{"compound": "gas-phase dissociative ionization e⁻ + Hf(NMe2)(OH) → Hf(NMe2) + OH⁺ + 2 e⁻", "method": "CCSD(T)//ωB97X-D3(BJ)", "remark": "not checked against measurements", "Eth (thermochemical, 0 K) [eV]": 18.63}
{"compound": "the gas-phase dissociative ionization e⁻ + SnMe2(SiH3) → SnMe2 + SiH3⁺ + 2 e⁻", "method": "CCSD(T)//ωB97X-D3(BJ)", "remark": "not checked against measurements", "Eth (thermochemical, 0 K) [eV]": 9.70}
{"compound": "the gas-phase dissociative electron attachment e⁻ + OsOCl2 → OsOCl + Cl⁻", "method": "PBE0-D3(BJ)//ωB97X-D3(BJ)", "remark": "not checked against measurements; includes a large, rough spin-orbit shift", "Eth (thermochemical, 0 K) [eV]": 0.27}
{"compound": "gas-phase dissociative ionization e⁻ + RhCp(CO)(PH3) → RhCp(PH3) + CO⁺ + 2 e⁻", "method": "r2SCAN-D4//ωB97X-D3(BJ)", "remark": "not checked against measurements; a ground state's spin is unsure", "Eth (thermochemical, 0 K) [eV]": 16.49}
{"compound": "the gas-phase ion-pair formation e⁻ + SnMe3(NH2) → SnMe2(NH2)⁺ + CH3⁻ + e⁻", "method": "r2SCAN-D4//ωB97X-D3(BJ)", "remark": "not checked against measurements", "Eth (thermochemical, 0 K) [eV]": 8.96}
{"compound": "dissociative electron ionisation of an isolated AsOI molecule giving neutral AsO, I⁺ and 2 outgoing electrons", "method": "CCSD(T)//ωB97X-D3(BJ)", "remark": "not checked against measurements", "Eth (thermochemical, 0 K) [eV]": 12.36}
{"compound": "dissociative ionization of gas-phase GaClI₂ by electron impact to give GaClI⁺ + I + 2e⁻", "method": "CCSD(T)//ωB97X-D3(BJ)", "remark": "not checked against measurements", "Eth (thermochemical, 0 K) [eV]": 10.51}
{"compound": "gas-phase dissociative electron attachment e⁻ + InMeI → InMe + I⁻", "method": "PBE0-D3(BJ)//ωB97X-D3(BJ)", "remark": "not checked against measurements", "Eth (thermochemical, 0 K) [eV]": -1.18}
{"compound": "gas-phase dissociative electron attachment e⁻ + GaMe2(OSiMe3) → GaMe(OSiMe3) + CH3⁻", "method": "r2SCAN-D4//ωB97X-D3(BJ)", "remark": "not checked against measurements", "Eth (thermochemical, 0 K) [eV]": 3.04}
{"compound": "the gas-phase ion-pair formation e⁻ + (SiMeCl2)2 → CH3SiCl2SiCl2⁻ + CH3⁺ + e⁻", "system": "parent molecule: 1,1,2,2-tetrachloro-1,2-dimethyldisilane", "method": "CCSD(T)//ωB97X-D3(BJ)", "remark": "not checked against measurements", "Eth (thermochemical, 0 K) [eV]": 10.76}
{"compound": "gas-phase dissociative electron attachment e⁻ + iPr-amd → (CH3)2CHNC(CH3)NC(CH3)2⁻ + H", "system": "parent molecule: the neutral radical of the N,N'-diisopropylacetamidinato ligand", "method": "r2SCAN-D4//ωB97X-D3(BJ)", "remark": "not checked against measurements", "Eth (thermochemical, 0 K) [eV]": 1.52}
{"compound": "electron-induced cleavage of a free Ru(CO)₄ molecule into neutral Ru(CO)₃, the CO⁺ fragment ion and 2 outgoing electrons", "method": "PBE0-D3(BJ)//ωB97X-D3(BJ)", "remark": "not checked against measurements", "Eth (thermochemical, 0 K) [eV]": 15.80}
{"compound": "the gas-phase dissociative electron attachment e⁻ + ZrHF2 → ZrF2 + H⁻", "method": "CCSD(T)//ωB97X-D3(BJ)", "remark": "not checked against measurements; a ground state's spin is unsure", "Eth (thermochemical, 0 K) [eV]": 2.53}
{"compound": "the gas-phase dissociative ionization e⁻ + MoH2Cl2 → MoHCl2 + H⁺ + 2 e⁻", "method": "r2SCAN-D4//ωB97X-D3(BJ)", "remark": "not checked against measurements", "Eth (thermochemical, 0 K) [eV]": 16.17}
{"compound": "gas-phase dissociative ionization e⁻ + SiCpF2 → SiCpF + F⁺ + 2 e⁻", "method": "B2GP-PLYP-D3(BJ)//ωB97X-D3(BJ)", "remark": "not checked against measurements", "Eth (thermochemical, 0 K) [eV]": 21.70}
{"compound": "gas-phase dissociative ionization e⁻ + SiMe2F → SiMe2⁺ + F + 2 e⁻", "method": "CCSD(T)//ωB97X-D3(BJ)", "remark": "not checked against measurements", "Eth (thermochemical, 0 K) [eV]": 13.33}
{"compound": "gas-phase dissociative electron attachment e⁻ + YCl2(OEt) → YCl2 + OEt⁻", "method": "r2SCAN-D4//ωB97X-D3(BJ)", "remark": "not checked against measurements", "Eth (thermochemical, 0 K) [eV]": 3.35}
{"compound": "gas-phase DEA reaction TiHF₂ + e⁻ → TiF₂⁻ + H", "method": "CCSD(T)//ωB97X-D3(BJ)", "remark": "not checked against measurements", "Eth (thermochemical, 0 K) [eV]": 1.76}
{"compound": "dissociative electron attachment to gas-phase Sn(OH) giving Sn⁻ + OH", "method": "CCSD(T)//ωB97X-D3(BJ)", "remark": "not checked against measurements", "Eth (thermochemical, 0 K) [eV]": 2.48}
{"compound": "gas-phase ion-pair formation e⁻ + GeCl3(dmae) → GeCl3⁻ + dmae⁺ (rearranged) + e⁻", "system": "dmae: 2-dimethylaminoethoxo", "method": "ωB97M-V//ωB97X-D3(BJ)", "remark": "not checked against measurements", "Eth (thermochemical, 0 K) [eV]": 4.74}
{"compound": "gas-phase dissociative electron attachment e⁻ + Me2C=CH2 → CH3C(CH)CH3 + H⁻", "system": "parent molecule: isobutene", "method": "CCSD(T)//ωB97X-D3(BJ)", "remark": "not checked against measurements", "Eth (thermochemical, 0 K) [eV]": 4.05}
{"compound": "the gas-phase dissociative electron attachment e⁻ + AsClBr2 → AsClBr⁻ + Br", "method": "r2SCAN-D4//ωB97X-D3(BJ)", "remark": "not checked against measurements; a ground state's spin is unsure", "Eth (thermochemical, 0 K) [eV]": 0.93}
{"compound": "gas-phase dissociative ionization e⁻ + GeH3(vinyl) → GeH3 + C2H3⁺ + 2 e⁻", "method": "B2GP-PLYP-D3(BJ)//ωB97X-D3(BJ)", "remark": "not checked against measurements", "Eth (thermochemical, 0 K) [eV]": 12.24}
{"compound": "gas-phase dissociative electron attachment e⁻ + MgCl(OSiMe3) → Mg(OSiMe3) + Cl⁻", "method": "ωB97M-V//ωB97X-D3(BJ)", "remark": "not checked against measurements", "Eth (thermochemical, 0 K) [eV]": 1.28}
{"compound": "the gas-phase ion-pair formation e⁻ + SnMe2Br → SnMeBr⁺ + CH3⁻ + e⁻", "method": "r2SCAN-D4//ωB97X-D3(BJ)", "remark": "not checked against measurements", "Eth (thermochemical, 0 K) [eV]": 9.72}
{"compound": "gas-phase ion-pair formation e⁻ + InMe2I → InMe2⁺ + I⁻ + e⁻", "method": "r2SCAN-D4//ωB97X-D3(BJ)", "remark": "not checked against measurements", "Eth (thermochemical, 0 K) [eV]": 6.04}
{"compound": "the gas-phase dissociative ionization e⁻ + ReO2Cl → ReO2⁺ + Cl + 2 e⁻", "method": "r2SCAN-D4//ωB97X-D3(BJ)", "remark": "not checked against measurements; a ground state's spin is unsure", "Eth (thermochemical, 0 K) [eV]": 13.98}
{"compound": "dissociative ionization of gas-phase FCN by electron impact to give CN⁺ + F + 2e⁻", "system": "parent molecule: cyanogen fluoride", "method": "B2GP-PLYP-D3(BJ)//ωB97X-D3(BJ)", "remark": "this method's mean absolute error is over its lab check's limit", "Eth (thermochemical, 0 K) [eV]": 19.36}
{"compound": "gas-phase dissociative ionization e⁻ + Al(OEt)2 → Al(OEt) + OEt⁺ (rearranged) + 2 e⁻", "method": "r2SCAN-D4//ωB97X-D3(BJ)", "remark": "not checked against measurements", "Eth (thermochemical, 0 K) [eV]": 9.21}
{"compound": "the gas-phase dissociative ionization e⁻ + IrI(CO)2 → IrI(CO)⁺ + CO + 2 e⁻", "method": "ωB97M-V//ωB97X-D3(BJ)", "remark": "not checked against measurements", "Eth (thermochemical, 0 K) [eV]": 10.96}
{"compound": "the gas-phase ion-pair formation e⁻ + Nb(OMe)3 → Nb(OMe)2⁺ + OCH3⁻ + e⁻", "method": "ωB97M-V//ωB97X-D3(BJ)", "remark": "not checked against measurements", "Eth (thermochemical, 0 K) [eV]": 9.28}
{"compound": "the gas-phase dissociative electron attachment e⁻ + WO2I → WOI + O⁻", "method": "PBE0-D3(BJ)//ωB97X-D3(BJ)", "remark": "not checked against measurements", "Eth (thermochemical, 0 K) [eV]": 5.55}